According to HSE, rhombohedral TiNbC(11-20) surface [R3m] (slab thickness = 7.7 Å) has a near-Fermi-level density of states (DOS, window half-width ≈ 0.2 eV) of 0.471 states/eV per atom.
According to GGA-PBEsol, a (100) surface slab of Co3Pt4Ni2 (ca. 8 Å thick, in the ordered crystal's own setting) has a near-Fermi-level density of states (DOS, window half-width ≈ 0.2 eV) of 1.210 states/eV per atom, a DOS spin polarization near EF of -59.99 % and a maximum spin magnetic moment on a single atom of 2.042 μ_B.
According to optB88-vdW, the (110) surface of Mg2Sc2Pd [I4/mmm] (9.2 Å film) (remark: doubtful) has a near-Fermi-level density of states (DOS, window half-width ≈ 0.2 eV) of 0.781 states/eV per atom.
At the HISS level, a (100) film of CaPd2Sn (about 8 Å thick (on the ordered crystal's own axes), with Al for the outermost Sn) shows a near-Fermi-level density of states (DOS, window half-width ≈ 0.2 eV) of 0.370 states/eV per atom.